At the SevenNet-l3i5+D3(BJ) (machine-learned potential) level, Al2SnSi3O11 [No. 1] shows a heat of formation of -2.58 eV per atom.